bare (0001)-oriented cobalt surface, surface Co atom (bonded to 9 Co, and to F of the adsorbate; level with the adsorbate-free surface's top heavy atom; one of 6 alike) beside reacted SF4 (split into F2S (on Co) and 2 × F (on Co)), adsorbed at an areal density of 1.19/nm² by r2SCAN ΔSCF on r2SCAN+rVV10 geometries (remark: its lab check passed, but had no case like this; its calibration, in a metal, may not carry over; other products may be lower; about the mean of a spin-split line) → binding energy of the Co 2p3/2 photoemission line (zero at the Fermi level, calibrated using one measured line) 778.36 eV